At the PET-OMat-S (machine-learned potential) level, In3AlMo2Sc (Cmmm, orthorhombic) (Cmmm chemical order, 50% hetero-pairs) shows a bulk modulus B_0 of 115 GPa.

At the MACE-MPA-0 (machine-learned potential) level, PtFe3Ir3 (Cmcm, orthorhombic) shows a lowest optical-branch frequency at the BZ center (negative for an imaginary mode) of 53.75 cm-1.

According to PET-OMat-S (machine-learned potential), PtMnS2 (R-3m, rhombohedral) (remark: without LO-TO splitting) has a highest phonon wavenumber at q = 0 (without LO–TO splitting) of 438 cm-1.

According to r²SCAN+D3(BJ), ordered Hf0.5Ti0.5Br3 (P-31m, trigonal) (+4.5% equibiaxial strain in (11-20), other strain components zero) has an average nearest-neighbor distance ⟨d_NN⟩ of 2.632 Å.

According to r2SCAN, ordered InP0.75As0.25 (R3m, rhombohedral) has a formation enthalpy of -0.38 eV/atom.

According to LDA+U+SOC, InAg2Gd2 (P4/mbm, tetragonal) has a D(E) averaged from about 0.2 eV below to about 0.2 eV above E_F of 0.702 states/eV per atom, a largest single-site spin moment (m_max) of 6.943 μB and a maximum absolute local orbital moment of 0.002 μB.

According to HSE06, NaFeClBr3 (P1) has a net magnetic moment μ of 0.00 μB/atom.

At the PBEsol level, Al2NiCuCo4 (Cmmm, orthorhombic) shows a D(E) averaged from about 0.2 eV below to about 0.2 eV above E_F of 1.331 states/eV per atom, a spin polarization near the Fermi level of -67.18 %, a largest single-site spin moment (m_max) of 1.083 μB, a magnetocrystalline anisotropy energy (positive for an easy axis) of -0.035 meV per atom, a magnetocrystalline anisotropy energy density (positive for an easy axis) of -0.511 MJ/m³ and an orbital contribution to the magnetic moment of the most magnetic element of 0.066 μB.